{"formula": "double perovskite Ca₂AlNbO₆", "case": "(010) surface plane, 10.8 Å slab", "xc": "r2SCAN+D3(BJ)", "E_surf [J/m^2]": 1.8}
{"formula": "zinc-blende gallium(III) antimonide", "sg": "F4̄3m", "case": "W dopant on a Ga site, 1 out of 16", "xc": "HSE06", "remark": "doubtful: it includes the strain energy of another functional's geometry", "substitution energy E_sub [eV]": 4.4}
{"formula": "H2 Li1 N1", "case": "Ni dopant on a Li site in a sheet, x_Ni = 12.5%", "xc": "HSE12s", "remark": "doubtful", "electron affinity [eV]": 1.3}
{"formula": "Pd1 Sr2 Zn1", "sg": "R3m", "case": "(112̄0) surface plane, 6.6 Å slab", "xc": "PBEsol", "DOS near EF (about ±0.2 eV) [states/eV per atom]": 0.645}
{"formula": "Hf2 N3 Y1", "sg": "C2/m", "case": "B dopant on a N site (site 1 of 2), 1 out of 15", "xc": "HSE06", "DOS near EF (about ±0.4 eV) [states/eV per atom]": 0.183}
{"formula": "Ag1 Mn1 Na1 Te2", "sg": "P3m1", "case": "As dopant on a Te site (next to 1 Ag and 3 Mn), 1 out of 12", "xc": "PBEsol+DMFT", "remark": "not the ground state", "largest screened d-shell local moment in the paramagnetic phase [μB]": 4.803, "maximum equal-time d-shell moment [μB]": 4.824}
{"formula": "Ge3 O1 Ti5", "sg": "P6₃/mcm", "case": "vanadium dopant on a Ti site (8-fold site), 1 out of 20", "xc": "HSE06", "DOS near EF (about ±0.4 eV) [states/eV per atom]": 0.376}
{"formula": "Au1 Ca2 Ge4 Pt3", "sg": "C222", "xc": "BEEF-vdW", "DOS near EF (about ±0.4 eV) [states/eV per atom]": 0.438}
{"formula": "cotunnite-type manganese difluoride", "sg": "Pnma", "xc": "RS-DDH", "remark": "not the ground state", "calculated width of the largest electronic gap close to EF [eV]": 6.322, "calculated E_gap (HOMO-LUMO) [eV]": 6.322, "highest spin moment of any atom [μB]": 4.513, "lab value": "MnF2 (rutile, P42/mnm): band gap 9.0 eV, ordered moment 5 μB (for Mn)"}
{"formula": "L12 Mn₃Sb", "sg": "Pm3̄m", "case": "(111) surface plane, 8.7 Å slab", "xc": "rev-vdW-DF2", "workfunction [eV]": 4.4}
{"formula": "H2 Li1 Na1 S2", "sg": "C2", "case": "As dopant on a S site, 1 out of 8", "xc": "DD-RSH-CAM", "remark": "doubtful", "calculated width of the largest electronic gap close to EF [eV]": 3.142}
{"formula": "S1 Sc1 Se1", "sg": "P1̄", "case": "(100) surface plane, 3.7 Å slab", "xc": "HSE06", "average nearest-neighbour interatomic distance [Å]": 2.383, "distance between the top and bottom atomic planes of the slab [Å]": 2.526, "smallest interatomic separation [Å]": 2.355}
{"formula": "Ga3 Mg2 Ni1", "case": "(010)-oriented slab, ~8 Å thick, indexed on the ordered crystal's axes", "xc": "HSE06", "calculated band gap [eV]": 0.0}
{"formula": "Cu4 Ge3 Sn1 Sr2", "sg": "P4̄m2", "case": "neutral vacancy on the Sn sublattice, 40-atom supercell, referenced to the pure elements", "xc": "LDA", "remark": "doubtful: it includes the strain energy of another functional's geometry", "E_f [eV]": 1.8}
{"formula": "Ba3 Ca1 Sr2", "sg": "Cmmm", "case": "(100) surface plane, 16.6 Å slab", "xc": "r2SCAN+SOC", "remark": "doubtful: it includes the strain energy of another functional's geometry", "E_surf [J/m^2]": 0.4}
{"formula": "Cu2 In1 Ir1 Sc4", "sg": "R3̄m", "case": "neutral vacancy on the Ir sublattice, 32-atom supercell", "xc": "r2SCAN+D3(BJ)", "DOS near EF (about ±0.4 eV) [states/eV per atom]": 0.658}
{"formula": "Cr3 Cu2 Sb1 Se8", "sg": "R3̄m", "case": "neutral antisite Cr on the Cu sublattice, 28-atom supercell", "xc": "PBEsol+DMFT", "largest screened d-shell local moment in the paramagnetic phase [μB]": 4.312, "maximum equal-time d-shell moment [μB]": 4.406}
{"formula": "beta-Ti₃Au", "sg": "Pm3̄n", "case": "Si dopant on an Au site, 1 out of 8", "xc": "r2SCAN", "a [Å]": 5.072, "average nearest-neighbor distance at the 12-coordinate dopant site [Å]": 2.823, "atomic volume change ΔΩ/Ω0 [%]": -0.702}
{"formula": "La4 Se5 Y1", "sg": "I4/mmm", "case": "Te dopant on a Se site (next to 6 La), 1 out of 25", "xc": "LDA", "remark": "doubtful: it includes the strain energy of another functional's geometry", "substitution energy E_sub [eV]": 1.1}
{"formula": "trirutile Ta₂VO₆", "case": "(100) surface plane, 9.5 Å slab", "xc": "PBEsol", "remark": "not the ground state", "highest spin moment of any atom [μB]": 1.791}
{"formula": "Ga1 Mg2 Pt9", "sg": "P4/mmm", "case": "neutral vacancy on the Mg sublattice, 24-atom supercell, referenced to the pure elements", "xc": "MACE-MPA-0 (machine-learned potential)", "E_f [eV]": 3.3}
{"formula": "O1 S1 Y1", "sg": "Cmce", "xc": "HSE06", "calculated width of the largest electronic gap close to EF [eV]": 2.166, "calculated E_gap (HOMO-LUMO) [eV]": 2.166}
{"formula": "In1 Mg7", "sg": "C2/m", "case": "neutral antisite In on the Mg sublattice (next to 2 In and 10 Mg), supercell size: 32 atoms, chemical potential limit: Mg-rich", "xc": "PBEsol", "E_f [eV]": 0.1}
{"formula": "ZrS", "sg": "P4/nmm", "case": "Ag substituting for Zr, 1 in 16", "xc": "r2SCAN", "DOS near EF (about ±0.4 eV) [states/eV per atom]": 0.512}
{"formula": "Ru3 Si2 Ta1", "sg": "P4/mmm", "xc": "optB88-vdW", "DOS near EF (about ±0.2 eV) [states/eV per atom]": 0.535}
{"formula": "Ge2 Ir1", "sg": "C2/m", "case": "neutral vacancy on the Ge sublattice (site 2 of 3), supercell size: 36 atoms, chemical potential limit: Ge-rich", "xc": "PBEsol", "E_f [eV]": 2.1}
{"formula": "potassium hexafluoroosmate(V)", "sg": "R3̄", "xc": "SevenNet-l3i5 (machine-learned potential)", "heat of formation [eV atom⁻¹]": -2.2}
{"formula": "Zn2GeTe4", "sg": "I-42m", "case": "(101) surface, 21.3 Å film", "xc": "PBEsol", "VBM depth below vacuum [eV]": 5.1}
{"formula": "Ge1 In4 Se8 Sn1", "sg": "R3m", "case": "neutral vacancy on the Se sublattice (next to 1 Ge, 2 In and 1 Sn), 28-atom supercell", "xc": "HSE06", "DOS near EF (about ±0.4 eV) [states/eV per atom]": 0.228}
{"formula": "Bi1 S3 Sb3 Te3", "case": "Mg dopant on a Bi site in a sheet, 1 out of 4", "xc": "LDA", "remark": "doubtful", "net μ_spin per cell [μB]": 0.000, "highest spin moment of any atom [μB]": 0.000}
{"formula": "As2 In4 P1 Sb1", "sg": "P4̄m2", "case": "C dopant on a P site, 1 out of 4", "xc": "TM", "calculated E_gap (HOMO-LUMO) [eV]": 0.000}
{"formula": "Ir1 La6 O12", "sg": "R3̄", "case": "neutral vacancy on the O sublattice (next to 1 Ir), 38-atom supercell, referenced to the pure elements", "xc": "HSE06", "E_f [eV]": 2.3}